First-principles data

## CaY2V2O8 (P-421m)
r2SCAN+U results
ρ_calc: 4.43 g/cc

## orthorhombic MnZn2As2 (#25)
r2SCAN+rVV10 results
ρ_calc: 5.58 g/cc
atomization energy per atom: 2.84 eV/atom

## rhombohedral VSiN2 (#166)
r²SCAN results
ρ_calc: 5.26 g/cc
energy relative to competing phases: 367 meV atom⁻¹
atomization energy per atom: 5.63 eV/atom

## hexagonal CsNaSn2F6 (#186)
r²SCAN results
ρ_calc: 3.51 g/cc
energy relative to competing phases: 87 meV atom⁻¹
atomization energy per atom: 3.96 eV/atom

## clinopyroxene MnGeO3
r2SCAN+U results
ρ_calc: 4.88 g/cc
energy relative to competing phases: -17 meV atom⁻¹
experimental value: MnGeO3 (orthopyroxene, Pbca): density = 4.777 g/cm³ (calculated from lattice constants, X-ray diffraction)

## rhombohedral AgCrSe2 (#160)
r2SCAN+rVV10 results
ρ_calc: 6.33 g/cc
energy relative to competing phases: 1 meV atom⁻¹
atomization energy per atom: 3.65 eV/atom

## trigonal Al2SiCN2 (#156)
r²SCAN results
ρ_calc: 3.25 g/cc
atomization energy per atom: 6.00 eV/atom

## tetragonal CdAl2S4 (#112)
r²SCAN results
ρ_calc: 3.06 g/cc
atomization energy per atom: 4.00 eV/atom
experimental value: CdAl2S4 (thiogallate, I-4): density = 3.06 g/cm³

## orthorhombic Al2VO3(OH)3 (#62)
r2SCAN+U+rVV10 results
ρ_calc: 3.66 g/cc
energy relative to competing phases: 16 meV atom⁻¹

## tetragonal Pt5CuBe (#123)
r²SCAN results
ρ_calc: 17.57 g/cc
atomization energy per atom: 5.38 eV/atom
electronic density of states at the Fermi level N(EF): 0.78 per eV per atom

## tetragonal GdTaIr2Sb2 (#122)
r²SCAN results
ρ_calc: 12.37 g/cc
atomization energy per atom: 6.06 eV/atom

## cubic RuSe2
r²SCAN results
ρ_calc: 8.08 g/cc
atomization energy per atom: 4.31 eV/atom
experimental value: density = 8.25 g/cm³ (pyrite), cohesive energy = 4.59 eV per atom (heats of formation)

## tetragonal BaCo4Ge4 (#87), no spin
r²SCAN results
ρ_calc: 7.63 g/cc
atomization energy per atom: 4.18 eV/atom
electronic density of states at the Fermi level N(EF): 0.612 per eV per atom

## monoclinic Ge(SeO3)2 (#14)
GGA-PBE results
ρ_calc: 4.05 g/cc
atomization energy per atom: 4.11 eV/atom
experimental value: density = 4.336 g/cm³ (α, monoclinic, single crystal, X-ray density from lattice parameters)

## cubic KNiCrF6 (#216)
r2SCAN+U results
ρ_calc: 3.63 g/cc

## tetragonal Fe3Co5 (#115)
r2SCAN+rVV10 results
ρ_calc: 8.59 g/cc
energy relative to competing phases: 72 meV atom⁻¹
atomization energy per atom: 5.06 eV/atom
electronic density of states at the Fermi level N(EF): 0.74 per eV per atom

## UCuP2 (I4/mmm)
GGA-PBE results
ρ_calc: 9.14 g/cc
energy relative to competing phases: 4 meV atom⁻¹
atomization energy per atom: 4.86 eV/atom
electronic density of states at the Fermi level N(EF): 1.21 per eV per atom
experimental value: UCuP2 (tetragonal): density = 9.01 g/cm³

## monoclinic Co3O2(BO3) (#10)
r2SCAN+U results
ρ_calc: 5.35 g/cc
energy relative to competing phases: 32 meV atom⁻¹

## cubic Rb3(SO4)F (#215)
r²SCAN results
ρ_calc: 3.45 g/cc
energy relative to competing phases: 34 meV atom⁻¹
atomization energy per atom: 4.13 eV/atom

## Ra2ScTaO6 (Fm-3m)
r²SCAN results
ρ_calc: 8.88 g/cc
atomization energy per atom: 6.60 eV/atom

## CsNaThF6 (R-3)
r²SCAN results
ρ_calc: 5.59 g/cc
atomization energy per atom: 5.29 eV/atom

## orthorhombic KB2H7 (#45)
r²SCAN results
ρ_calc: 1.05 g/cc
atomization energy per atom: 3.23 eV/atom

## triclinic VNICl3 (#2)
r2SCAN+rVV10 results
ρ_calc: 3.21 g/cc
energy relative to competing phases: 284 meV atom⁻¹
atomization energy per atom: 3.37 eV/atom

## tetragonal MnFeN2 (#115)
r²SCAN results
ρ_calc: 5.34 g/cc
energy relative to competing phases: 52 meV atom⁻¹
atomization energy per atom: 4.68 eV/atom
electronic density of states at the Fermi level N(EF): 0.36 per eV per atom

## tetragonal Ag2ReO4 (#121)
r²SCAN results
ρ_calc: 3.73 g/cc
energy relative to competing phases: 120 meV atom⁻¹
atomization energy per atom: 4.61 eV/atom

## hexagonal LaGaAl (#187)
r²SCAN results
ρ_calc: 5.28 g/cc
energy relative to competing phases: -7 meV atom⁻¹
atomization energy per atom: 4.15 eV/atom
electronic density of states at the Fermi level N(EF): 0.50 per eV per atom

## tetragonal MnAu4 (#87)
GGA-PBE results
ρ_calc: 16.18 g/cc
energy relative to competing phases: -16 meV atom⁻¹
atomization energy per atom: 3.29 eV/atom
electronic density of states at the Fermi level N(EF): 0.33 per eV per atom
experimental value: density = 16.7 g/cm³ (ordered tetragonal)

## CaGa2O4 (P21/m)
r2SCAN+rVV10 results
ρ_calc: 4.96 g/cc
energy relative to competing phases: 28 meV atom⁻¹
atomization energy per atom: 5.31 eV/atom

## K8Cu3O8 (P-1)
r²SCAN results
ρ_calc: 3.35 g/cc
energy relative to competing phases: 23 meV atom⁻¹
atomization energy per atom: 3.35 eV/atom

## Cu2NiO3 (C2/c)
r²SCAN results
ρ_calc: 6.73 g/cc
energy relative to competing phases: 41 meV atom⁻¹
atomization energy per atom: 4.35 eV/atom

## monoclinic LaC9 (#12), no spin
r2SCAN+rVV10 results
ρ_calc: 3.95 g/cc
atomization energy per atom: 7.46 eV/atom
electronic density of states at the Fermi level N(EF): 0.234 per eV per atom

## rhombohedral Li2Mg3SnTe2 (#166)
r²SCAN results
ρ_calc: 3.81 g/cc
energy relative to competing phases: 82 meV atom⁻¹